Computed values

With transition-state theory on HSE06-D3(BJ)//r2SCAN+rVV10, we obtain for the reaction CH3* → CH2* + H* (decomposition of an adsorbed fragment; the group's H moves to a surface C atom that is two bonds from its site) at two neighbouring atoms of a step's edge (C-CH3 and bare C) on otherwise H-covered 4H-SiC(0001) with bilayer steps (2.62 nm² cell) (remark: r2SCAN+rVV10 missed its lab check on barriers) a log10 k (k in s⁻¹) at 1100 °C of 8.2, a log10 k (k in s⁻¹) at 1350 °C of 9.0 and a log10 k (k in s⁻¹) at 1600 °C of 9.5.